Computed values

| crystal | symmetry | method | DOS near EF (about ±0.4 eV) [states/eV per atom] |
|---|---|---|---|
| HgZnPd2Pt8 | I4/mmm, no. 139 | vdW-DF2 | 1.333 |
| B2 AlRu | Pm-3m, no. 221 | SCAN | 0.736 |